Calculated properties

| compound | symmetry | case | method | result |
|---|---|---|---|---|
| VTa2Si2 | No. 127 | - | DFT-HSE06 | computed band gap 0.00 eV |
| MoSn2O6 | P42/mnm | (001) surface, 14.6 Å film | HISS | magnetic moment per atom 0.07 μ_B/atom |